DFT results

threefold-coordinated Si atom with one dangling bond and three O neighbours, near the interface between SiO2 and Si0.75Ge0.25(110) strained to the Si lattice, 4.3 Å into the amorphous SiO2 from interface 2, total charge 0, reaction: Si• + H2O → Si-OH + H / HISS + transition-state theory with a kT/h prefactor (remark: one path at one site in one model; an end point may not be fully relaxed; not checked against measurements) / decadic logarithm of the forward rate constant in 1/s, corrected for zero-point energy, at 125 °C: 8.8 / decadic logarithm of the forward rate constant in 1/s, corrected for zero-point energy, at 400 °C: 10.7 / log10 of the ZPE-corrected reverse rate constant in s⁻¹ at 125 °C: -3.5 / log10 of the ZPE-corrected reverse rate constant in s⁻¹ at 400 °C: 3.4
Ga dangling bond with two As and one O back-bond near the Al2O3/Ga-terminated GaAs(001) interface, 0.5 Å into the GaAs from interface 2, the lower cation-terminated (001) face of GaAs against Al2O3, total charge 0, reaction: Ga-H → bare Ga + H in a nearby bond / r2SCAN + transition-state theory with a kT/h prefactor (remark: one path at one site in one model; not checked against measurements) / decadic logarithm of the forward rate constant in 1/s, corrected for zero-point energy, at 125 °C: -18.2 / decadic logarithm of the forward rate constant in 1/s, corrected for zero-point energy, at 400 °C: -5.2 / log10 of the ZPE-corrected reverse rate constant in s⁻¹ at 125 °C: 10.3 / log10 of the ZPE-corrected reverse rate constant in s⁻¹ at 400 °C: 11.6
intact Hf–O bond near the amorphous HfO2/amorphous InGaZn4O7 interface, 1.7 Å into the amorphous HfO2 from interface 2, total charge 0, reaction: Hf-O + H2 → Hf-H + H-O / RPBE + transition-state theory with a kT/h prefactor (remark: one path at one site in one model; not checked against measurements) / decadic logarithm of the forward rate constant in 1/s, corrected for zero-point energy, at 125 °C: 9.9 / decadic logarithm of the forward rate constant in 1/s, corrected for zero-point energy, at 400 °C: 11.3 / log10 of the ZPE-corrected reverse rate constant in s⁻¹ at 125 °C: 7.3 / log10 of the ZPE-corrected reverse rate constant in s⁻¹ at 400 °C: 9.8
host O atom near the interface of a-Al2O3 on a-In3GaZn2O8, 2.1 Å into the amorphous Al2O3 from interface 2, total charge +1, reaction: O-H → H on another O, sought towards the channel's middle / HSE06 + transition-state theory with a kT/h prefactor (remark: one path at one site in one model; an end point may not be fully relaxed; not checked against measurements) / decadic logarithm of the forward rate constant in 1/s, corrected for zero-point energy, at 125 °C: 4.0 / decadic logarithm of the forward rate constant in 1/s, corrected for zero-point energy, at 400 °C: 7.9
near-interface dangling-bond defect on a Si atom bonded to three other Si atoms, in HfO2/SiO2 on (001) silicon, 0.6 Å into the Si from interface 4, the lower (001) face of Si against SiO2, total charge 0, reaction: Si• + H2 → Si-H + H / RPBE + transition-state theory with a kT/h prefactor (remark: one path at one site in one model; the released atom ends up bonded, not free; an end point may not be fully relaxed; more than one step, with one saddle converged; the same calculation in HSE06 missed its lab check) / decadic logarithm of the forward rate constant in 1/s, corrected for zero-point energy, at 125 °C: 1.3 / decadic logarithm of the forward rate constant in 1/s, corrected for zero-point energy, at 400 °C: 6.3
N dangling bond (backed by two Si) near the interface of Si3N4 on the polar faces of GaN, 2.4 Å into the amorphous Si3N4 from interface 2, the N face, (000-1), of GaN against Si3N4, total charge 0, reaction: N• + H2 → N-H + H / HSE06 + transition-state theory with a kT/h prefactor (remark: one path at one site in one model; the released atom ends up bonded, not free; not checked against measurements) / decadic logarithm of the forward rate constant in 1/s, corrected for zero-point energy, at 125 °C: 2.8 / decadic logarithm of the forward rate constant in 1/s, corrected for zero-point energy, at 400 °C: 7.2
O vacancy near the interface of SiO2 on polar 4H-SiC surfaces, 0.9 Å into the amorphous SiO2 from interface 1, the Si face, (0001), of 4H-SiC against SiO2, total charge 0, reaction: Si-Si + H2 → Si-H + H-Si / RPBE + transition-state theory with a kT/h prefactor (remark: one path at one site in one model; may include a change elsewhere in the stack; not checked against measurements) / decadic logarithm of the forward rate constant in 1/s, corrected for zero-point energy, at 125 °C: -4.6 / decadic logarithm of the forward rate constant in 1/s, corrected for zero-point energy, at 400 °C: 2.8 / log10 of the ZPE-corrected reverse rate constant in s⁻¹ at 125 °C: -12.7 / log10 of the ZPE-corrected reverse rate constant in s⁻¹ at 400 °C: -2.0
near-interface oxygen vacancy in a-HfO2/a-In3GaZn2O8, 2.8 Å into the amorphous In3GaZn2O8 from interface 2, total charge +2, reaction: H in the O vacancy + H on a nearby anion → the vacancy + H2 / HISS + transition-state theory with a kT/h prefactor (remark: one path at one site in one model; the reactants have a lower arrangement; not checked against measurements) / decadic logarithm of the forward rate constant in 1/s, corrected for zero-point energy, at 125 °C: 4.9 / decadic logarithm of the forward rate constant in 1/s, corrected for zero-point energy, at 400 °C: 8.4
N dangling bond (backed by two Si) near the interface of Si3N4 on the polar faces of Al0.25Ga0.75N, 2.7 Å into the amorphous Si3N4 from interface 1, the metal face, (0001), of Al0.25Ga0.75N against Si3N4, total charge 0, reaction: N• + H2 → N-H + H / LC-ωPBE + transition-state theory with a kT/h prefactor (remark: one path at one site in one model; the dangling bond's spin starts on another atom; the released atom ends up bonded, not free; more than one step, with one saddle converged; not checked against measurements) / decadic logarithm of the forward rate constant in 1/s, corrected for zero-point energy, at 125 °C: 9.1 / decadic logarithm of the forward rate constant in 1/s, corrected for zero-point energy, at 400 °C: 10.9 / log10 of the ZPE-corrected reverse rate constant in s⁻¹ at 125 °C: -12.3 / log10 of the ZPE-corrected reverse rate constant in s⁻¹ at 400 °C: -1.8
near-interface O vacancy in Al2O3/GaN(0001), 0.8 Å into the amorphous Al2O3 from interface 1, the Ga face, (0001), of GaN against Al2O3, total charge +2, reaction: H in the O vacancy + H on a nearby anion → the vacancy + H2 / HSE06 + transition-state theory with a kT/h prefactor (remark: one path at one site in one model; not checked against measurements) / decadic logarithm of the forward rate constant in 1/s, corrected for zero-point energy, at 125 °C: -6.5 / decadic logarithm of the forward rate constant in 1/s, corrected for zero-point energy, at 400 °C: 1.7 / log10 of the ZPE-corrected reverse rate constant in s⁻¹ at 125 °C: 6.8 / log10 of the ZPE-corrected reverse rate constant in s⁻¹ at 400 °C: 9.5
near-interface oxygen vacancy in a-HfO2/a-InGa3Zn2O8, 2.0 Å into the amorphous HfO2 from interface 2, total charge +2, reaction: H in the O vacancy + H on a nearby anion → the vacancy + H2 / HISS + transition-state theory with a kT/h prefactor (remark: one path at one site in one model; the reactants have a lower arrangement; not checked against measurements) / decadic logarithm of the forward rate constant in 1/s, corrected for zero-point energy, at 125 °C: 1.4 / decadic logarithm of the forward rate constant in 1/s, corrected for zero-point energy, at 400 °C: 6.3
regular O atom near the interface of amorphous Al2O3 on ZnO(11-20), 3.1 Å into the amorphous Al2O3 from interface 1, total charge +1, reaction: O-H → H on another O, sought towards the channel's middle / r2SCAN + transition-state theory with a kT/h prefactor (remark: one path at one site in one model; not checked against measurements) / decadic logarithm of the forward rate constant in 1/s, corrected for zero-point energy, at 125 °C: 0.5 / decadic logarithm of the forward rate constant in 1/s, corrected for zero-point energy, at 400 °C: 5.8 / log10 of the ZPE-corrected reverse rate constant in s⁻¹ at 125 °C: 5.2 / log10 of the ZPE-corrected reverse rate constant in s⁻¹ at 400 °C: 8.6
a Ge dangling bond (backed by two Ge and one Si) near the interface of SiO2 on relaxed Si0.25Ge0.75(001), 0.5 Å into the Si0.25Ge0.75 from interface 2, total charge 0, reaction: Ge• + H2O → Ge-OH + H / HISS + transition-state theory with a kT/h prefactor (remark: one path at one site in one model; the released atom ends up bonded, not free; not checked against measurements) / decadic logarithm of the forward rate constant in 1/s, corrected for zero-point energy, at 125 °C: -5.8 / decadic logarithm of the forward rate constant in 1/s, corrected for zero-point energy, at 400 °C: 2.1 / log10 of the ZPE-corrected reverse rate constant in s⁻¹ at 125 °C: 1.5 / log10 of the ZPE-corrected reverse rate constant in s⁻¹ at 400 °C: 6.4
dangling bond on a Si atom with two Si-Ge bonds and one Si-O bond near the interface of a HfO2/SiO2 gate stack on Si0.75Ge0.25(001) pseudomorphically strained to Si, 0.4 Å into the Si0.75Ge0.25 from interface 4, the lower (001) face of Si0.75Ge0.25 against SiO2, total charge 0, reaction: Si-H + NH3 → Si-NH2 + H2 / r2SCAN+rVV10 + transition-state theory with a kT/h prefactor (remark: one path at one site in one model; not checked against measurements) / decadic logarithm of the forward rate constant in 1/s, corrected for zero-point energy, at 125 °C: -19.8 / decadic logarithm of the forward rate constant in 1/s, corrected for zero-point energy, at 400 °C: -6.2
intact Ga–O bond near the amorphous Al2O3/amorphous InGa3Zn2O8 interface, 0.9 Å into the amorphous InGa3Zn2O8 from interface 2, total charge 0, reaction: Ga-O + H2 → Ga-H + H-O / HSE06 + transition-state theory with a kT/h prefactor (remark: one path at one site in one model; not checked against measurements) / decadic logarithm of the forward rate constant in 1/s, corrected for zero-point energy, at 125 °C: 1.0 / decadic logarithm of the forward rate constant in 1/s, corrected for zero-point energy, at 400 °C: 6.1 / log10 of the ZPE-corrected reverse rate constant in s⁻¹ at 125 °C: 8.9 / log10 of the ZPE-corrected reverse rate constant in s⁻¹ at 400 °C: 10.8
Ge DB with Ge_2O backbonding near the SiO2/Ge(001) interface, 0.6 Å into the Ge from interface 1, total charge 0, reaction: Ge-H → bare Ge + H in a nearby bond / RPBE + transition-state theory with a kT/h prefactor (remark: one path at one site in one model; not checked against measurements) / decadic logarithm of the forward rate constant in 1/s, corrected for zero-point energy, at 125 °C: -6.2 / decadic logarithm of the forward rate constant in 1/s, corrected for zero-point energy, at 400 °C: 1.8 / log10 of the ZPE-corrected reverse rate constant in s⁻¹ at 125 °C: 5.7 / log10 of the ZPE-corrected reverse rate constant in s⁻¹ at 400 °C: 8.9